First-principles data

Compound	System	Functional	Remark	E(q) − [E(q+1) + E(q−1)]/2 (positive means charge state q is never stable) [eV]
amorphous phase of In-Ga-Zn-O with 2:1:3 cation stoichiometry	O vacancy (charge +1; the missing O was bonded to 1 In and 2 Zn; nearest metals In at 1.4 Å, Zn at 2.5 Å, Zn at 2.8 Å, In at 3.0 Å and Zn at 3.2 Å)	HSE	not checked against measurements; a learned potential made the glass	0.85